Gd4GaSbS9 (Aea2) was studied in DFT-PBEsol (remark: in its own antiferromagnetic order), where its net magnetic moment μ equals 0.00 μB per atom.

SnIrMn (F4̄3m) was studied in SCAN (remark: in its own antiferromagnetic order), where its net magnetic moment μ equals 0.00 μB per atom.

Os₄CeP₁₂ (Im3̄) was studied in AM05, where its net magnetic moment μ equals 0.00 μB per atom.

AlB2-type CrB2 (P6/mmm) was studied in B3LYP, where its net magnetic moment μ equals 0.77 μB per atom.

monoclinic WO₂ (P2₁/c) was studied in r2SCAN+U (remark: in its own antiferromagnetic order), where its net magnetic moment μ equals 0.00 μB per atom.

Within vdW-DF3-opt2, wüstite (FeO) (remark: in its own antiferromagnetic order) is found to have a net magnetic moment μ of 0.00 μB per atom.

Within r2SCAN+D4, CuSO₄·5H₂O (P1̄) is found to have a net magnetic moment μ of 0.05 μB per atom.

MnBaF₄ (Cmc2₁) was studied in LAK (remark: in its own antiferromagnetic order), where its net magnetic moment μ equals 0.00 μB per atom.

Within HSE06+D3, Cr5Ge3 (I4/mcm) (remark: in its own antiferromagnetic order) is found to have a net magnetic moment μ of 0.00 μB per atom.

Within DFT-PBE, spinel Cr₂CdS₄ is found to have a net magnetic moment μ of 0.86 μB per atom. Experimentally, it has a saturation moment per atom of 0.843 μB (spinel).

Within HSEsol, spinel MnFe2O4 (Fd-3m) is found to have a net magnetic moment μ of 0.71 μB per atom. When it is measured, the saturation moment per atom is 0.714 μB (extrapolated to 0 K).

Co3S4 (Fd-3m) was studied in B3LYP (remark: in its own antiferromagnetic order), where its net magnetic moment μ equals 0.00 μB per atom.

Within B3LYP, alpha-AlCe₃ is found to have a net magnetic moment μ of 0.98 μB per atom.

Within vdW-DF3-opt2, Ni₃Ce₇ (P6₃mc) is found to have a net magnetic moment μ of 0.00 μB per atom.

Within revTPSS, CrAs (Pnma) (remark: in its own antiferromagnetic order) is found to have a net magnetic moment μ of 0.00 μB per atom. As measured, CrAs (zincblende, F-43m) has a saturation moment per atom of 1.5 μB (film, 300 K, epitaxial on GaAs(001), field in plane, SQUID magnetometry).

Y₂C electride was studied in DFT-PBEsol, where its net magnetic moment μ equals 0.13 μB per atom.

C14 Ru₂Gd was studied in DFT-PBEsol, where its net magnetic moment μ equals 2.28 μB per atom. In experiments on it, the saturation moment per atom is 2.12 μB (C14).

Fe3Al (Fm-3m) was studied in RPBE, where its net magnetic moment μ equals 1.56 μB per atom. Experiment gives it a saturation moment per atom of 1.3 μB.

Within DFT-r2SCAN, C40 TaSi2 (P6422) is found to have a net magnetic moment μ of 0.00 μB per atom.

Within DFT-PBE, FeKO₂ (Pbca) (remark: in its own antiferromagnetic order) is found to have a net magnetic moment μ of 0.00 μB per atom.

CsCl-type RuZr was studied in r2SCAN-L, where its net magnetic moment μ equals 0.00 μB per atom.

La3S4 (I-43d) was studied in rVV10, where its net magnetic moment μ equals 0.00 μB per atom.

Within DFT-r2SCAN, MnNi (P4/mmm) is found to have a net magnetic moment μ of 2.40 μB per atom.

PrRu4P12 (Im-3) was studied in B3LYP (remark: 4f moments left out), where its net magnetic moment μ equals 0.03 μB per atom.

Within optB88-vdW, spinel Cr₂CdSe₄ (Fd3̄m) is found to have a net magnetic moment μ of 0.86 μB per atom. When it is measured, the saturation moment per atom is 0.803 μB (spinel).

Within LAK, heazlewoodite (Ni₃S₂) is found to have a net magnetic moment μ of 0.00 μB per atom.

IrNb₃ (Pm3̄n) was studied in rVV10, where its net magnetic moment μ equals 0.00 μB per atom.

rutile FeF2 (P42/mnm) was studied in DFT-PBEsol (remark: in its own antiferromagnetic order), where its net magnetic moment μ equals 0.00 μB per atom. Measurements on FeF2 (amorphous) find a saturation moment per atom of 1.3 μB (film, approximate; saturated at high field, below 21 K, magnetization).

Within B3LYP, NiSO₄ (Cmcm) (remark: in its own antiferromagnetic order) is found to have a net magnetic moment μ of 0.00 μB per atom.

CrF₃ (R3̄c) was studied in revPBE (remark: in its own antiferromagnetic order), where its net magnetic moment μ equals 0.00 μB per atom.

rutile-type NiF₂ was studied in optB86b-vdW (remark: in its own antiferromagnetic order), where its net magnetic moment μ equals 0.00 μB per atom.

BaYb2CuO5 (Pnma) was studied in RPBE, where its net magnetic moment μ equals 0.11 μB per atom.